First-principles data

| Compound | Space group | Theory | Magnetic moment [μ_B/atom] |
|---|---|---|---|
| Bi1 Na2 O6 Sb1 | No. 14 | r2SCAN | 0.00 |
| PbB2O4 | P2/c | r2SCAN | 0.00 |